First-principles data

According to HSE, interstitial H in the near-interface region of the HfO2/In-terminated InAs(001) system (7.1 Å into the InAs from interface 2, the lower cation-terminated (001) face of InAs against HfO2, bonded to 1 As at charge +1, bonded to 1 In at charge -1) (remark: one site in one model; one charge is only metastable; its depth differs with its charge; this method missed its lab check; includes rebonding) has a vertical charge transition level above the InAs VBM (charge 0 → +1) of 0.53 eV, a relaxation energy after the vertical transition from charge 0 to +1 of 0.83 eV and a ΔQ = (Σ mi ΔR_i²)^½ between charge states +1 and 0 of 9.5 amu^½ Å.